Simulation summary

SbSeS5 [P1] was studied in Kwant, on bands from HSE06 with spin-orbit coupling, where its tunnelling current at a reverse bias of 0.3 V equals -5.1 log₁₀ of A/cm². InGa2AlAs4 [I-42m] (donors: 5, acceptors: 5, bias: 0.3) was studied in Kwant, on bands from HSE06 with spin-orbit coupling, where its tunnelling current at a reverse bias of 0.3 V equals 5.1 log₁₀ of A/cm², its tunnelling resistance at zero bias equals -5.1 log₁₀ of Ω cm² and its peak forward tunnelling current equals 3.6 log₁₀ of A/cm². ordered In0.875Ga0.125Se [R3m] (donors: 5, acceptors: 5, bias: 0.3) was studied in Kwant, on bands from HSE06 with spin-orbit coupling, where its tunnelling current at a reverse bias of 0.3 V equals 5.7 log₁₀ of A/cm², its tunnelling resistance at zero bias equals -5.6 log₁₀ of Ω cm² and its peak forward tunnelling current equals 4.1 log₁₀ of A/cm². Within Kwant, on bands from HSE06 with spin-orbit coupling, Cd2GeSiAs4 [I-4] (donors: 10, acceptors: 10, bias: 0.3) is found to have a tunnelling current at a reverse bias of 0.3 V of 6.5 log₁₀ of A/cm², a tunnelling resistance at zero bias of -6.7 log₁₀ of Ω cm² and a peak forward tunnelling current of 5.6 log₁₀ of A/cm². GaInZnAsPS [Cm] (donors: 5, acceptors: 5, bias: 0.3) was studied in Kwant, on bands from HSE06 with spin-orbit coupling, where its tunnelling current at a reverse bias of 0.3 V equals 4 log₁₀ of A/cm², its tunnelling resistance at zero bias equals -3.6 log₁₀ of Ω cm² and its peak forward tunnelling current equals 1.9 log₁₀ of A/cm².